Calculated properties

* FeCl2⁻ formation from gaseous FeCl2(CO) by electron-induced dipolar dissociation with loss of CO⁺: PBE0-D3(BJ)//ωB97X-D3(BJ) (remark: not checked against measurements) thermochemical threshold energy at 0 K 12.64 eV
* the gas-phase dissociative electron attachment e⁻ + NbO2(OH) → NbO(OH)⁻ + O: ωB97M-V//ωB97X-D3(BJ) (remark: not checked against measurements; a ground state's spin is unsure) thermochemical threshold energy at 0 K 5.62 eV